a-InGaZnO<sub>4</sub> at a low density of 5.53 g/cm³, O atom (neighbours Ga at 1.85 Å (which has 4 O), In at 2.07 Å (4 O), In at 2.16 Å (5 O); 2.84 Å from the defect) at an O vacancy (charge +2; the missing O was bonded to 1 In, 1 Ga and 1 Zn; nearest metals Ga at 1.8 Å, Zn at 1.8 Å, In at 2.2 Å, Zn at 2.8 Å and Zn at 3.3 Å) by LAK on r2SCAN geometries (remark: such values missed their lab check; a learned potential made the glass; the sign means little, as η is near 1) → nuclear quadrupole coupling constant C_Q of ¹⁷O -5.71 MHz, electric field gradient asymmetry parameter 0.94